Computed values

crystal & system & functional & remark & result \\
\hline
the Σ9 (221)[1-10] symmetric tilt grain boundary in bcc Nb & - & r2SCAN & not checked against measurements & Griffith work of fracture to the crystal's plain, relaxed surfaces 3.70 J m-2; work of separation of the perfect crystal along the grain boundary planes 4.95 J m-2 \\
Ge-Ge bond cleavage in GeHF$_{2}$-GeH$_{3}$ (a cluster model of germanium) by HF$_{2}$⁻ in aqueous solution & associative pathway, 3 additional explicit waters, etchant concentration 1 mol/L & PBE0-D3(BJ)/SMD//B3LYP-D4 & this method missed its lab check & ΔG(separated reactants → product complex) at 25 °C 12.4 kJ/mol \\
gas-phase reaction Cu(acac)2 → Cu(acac)(CH3) + CH3C(O)CHCO & acac: acetylacetonate & transition-state theory on ωB97M-V//PBE0-D3(BJ) with Lindemann falloff & this method missed its lab check on main-group rates; the saddle lies below the separated products; a bond opens before this saddle, over an unknown barrier & upper bound on the rate constant as log10(k/s⁻¹), 300 °C, 100 Pa N$_{2}$ -6.8 \\
gas-phase reaction AlEt3 + H2O → AlEt2(OH) + C2H6 & - & CCSD(T)//PBE0-D3(BJ) & not checked against measurements & ΔH_298K for the reaction -154.2 kJ/mol \\
wz-Al$_{0.75}$Sc$_{0.25}$N with a cation-site B concentration of 8.33% & (0001) film, +1% biaxial strain, one Al$_{32}$Sc$_{12}$B$_{4}$N$_{48}$ SQS, lowest-barrier unconstrained switching path found, 48 f.u. & LDA & not checked against measurements & ΔE$_{sw}$ (switching barrier) 37.4 meV per formula unit \\
the gas-phase reaction MgCl(NMe2) → MgCl + NMe2 & - & r2SCAN-D4//PBE0-D3(BJ) & not checked against measurements & bond-breaking enthalpy at 298 K 248.8 kJ/mol \\
gaseous tris(acetylacetonato)rhodium (Rh(acac)3) & C atom (bonded to H and 2 C; one of 3 alike), isolated molecule & RPBE ΔSCF on r2SCAN+rVV10 geometries & its lab check passed, but lacked some of these elements & C 1s core ionization energy (vacuum-level reference, calibrated using one measured peak) 289.10 eV; XPS chemical shift of C 1s vs. C bonded to 4 H in CH$_{4}$(g) -1.74 eV \\
amorphous Ga$_{2}$O$_{3}$ & O atom (bonded to 3 Ga; 3.53 Å from the defect) at interstitial H (charge +1; as a hydroxyl; nearest metals Ga at 2.5 Å, Ga at 2.6 Å, Ga at 2.9 Å, Ga at 3.0 Å and Ga at 3.3 Å) & HSE06 on r2SCAN geometries & such values missed their lab check; a learned potential made the glass & ¹⁷O quadrupole coupling C_Q (eQV_zz/h) 6.29 MHz \\